Simulation summary

Crystal & System & Functional & Length of the newly formed Si-Cl bond in the product [Å] \\
\hline
mono-H-terminated Si(111), one H per top-layer Si & etch step (*Si)SiCl3 → *SiCl + SiCl2(g) (SiCl2 leaving; once the site has reacted with 2 HCl), surface unit cell of 1.15 nm² & r2SCAN+rVV10 & 2.14 \\